DFT results

α-Al$_{2}$O$_{3}$, W interstitial (W$_{\mathrm{i}}$), net spin 1 μB at charge +5 and 0 μB at charge +4 by r2SCAN (remark: one charge is never the lowest (negative U); the same atoms are lower as another defect; it has rearranged away from the named sites; a lower electronic state was found; an unsure charge correction; one vibration describes it poorly; such barriers missed their lab check, and real ones can be far lower) → Marcus barrier for electron capture in charge state +5 1.69 eV, classical thermal barrier for hole capture from the 1D configuration-coordinate model, starting charge state +4 0.01 eV, Marcus hole-capture barrier, q = +4 0.00 eV
clean Ta(110), reaction WCl4* → WCl3* + Cl* (further dissociation; following WCl5 → WCl4* + Cl*; the grafted W is bonded to four Ta of the surface), 1.23 nm² cell by RPBE//r2SCAN+rVV10 (remark: not checked against measurements; other bonds change too; the starting surface has a lower form) → reverse activation barrier E$_{a}$(rev) 1.72 eV